DFT results

We ran HISS + transition-state theory with a kT/h prefactor on an O vacancy near the SiO2/Si(001) interface (model 2) (1.4 Å into the Si from interface 1, total charge 0, reaction: Si-Si + H2 → Si-H + H-Si) (remark: one path at one site in one model; may include a change elsewhere in the stack; not checked against measurements) and found that its log10 of the zero-point-corrected reverse rate per second (at 125 °C) is -13.2 and its log10 of the zero-point-corrected reverse rate per second (at 400 °C) is -2.3.
We ran HSE06 + transition-state theory with a kT/h prefactor on a Si dangling bond (backed by two Si and one Ge, a centre of the Pb family) near the interface of SiO2 on Si0.75Ge0.25(001) pseudomorphic to Si (0.9 Å into the Si0.75Ge0.25 from interface 1, total charge 0, reaction: Si-H + H2O → Si-OH + H2) (remark: one path at one site in one model; an end point may not be fully relaxed; not checked against measurements) and found that its log10 of the zero-point-corrected reverse rate per second (at 125 °C) is -9.4 and its log10 of the zero-point-corrected reverse rate per second (at 400 °C) is -0.1.
We ran HSE06 + transition-state theory with a kT/h prefactor on a near-interface Si dangling bond with one Ge and two Si back-bonds under HfO2/SiO2 on Si-strained Si0.75Ge0.25(001) (0.4 Å into the Si0.75Ge0.25 from interface 1, the upper (001) face of Si0.75Ge0.25 against SiO2, total charge +1, reaction: Si-H → bare Si + H in a nearby bond) (remark: one path at one site in one model; the products have a lower arrangement; this method missed its lab check) and found that its log10 of the zero-point-corrected reverse rate per second (at 125 °C) is 6.6 and its log10 of the zero-point-corrected reverse rate per second (at 400 °C) is 9.4.
We ran r²SCAN + transition-state theory with a kT/h prefactor on non-defect O atom near the interface of a-InGaZnO4 with an a-SiO2 overlayer (interface model 2) (6.4 Å into the amorphous InGaZnO4 from interface 2, total charge +1, reaction: O-H → H on another O, sought towards the channel's middle) (remark: one path at one site in one model; may include a change elsewhere in the stack; the products have a lower arrangement; not checked against measurements) and found that its log10 of the zero-point-corrected reverse rate per second (at 125 °C) is 8.1 and its log10 of the zero-point-corrected reverse rate per second (at 400 °C) is 10.3.
When a near-interface C dangling bond with three Si neighbours in SiO2 on the polar 4H-SiC surfaces (0.8 Å into the 4H-SiC from interface 2, the C face, (000-1), of 4H-SiC against SiO2, total charge +1, reaction: among the atoms of C-H + H in a bond of the channel, a step that breaks C-H and Si-H and forms C-H and C-Si) is calculated with HSE06 + transition-state theory with a kT/h prefactor (remark: one path at one site in one model; a more direct path may be much lower; the products have a lower arrangement; this method missed its lab check), the log10 of the zero-point-corrected reverse rate per second (at 125 °C) is 3.2 and the log10 of the zero-point-corrected reverse rate per second (at 400 °C) is 7.4.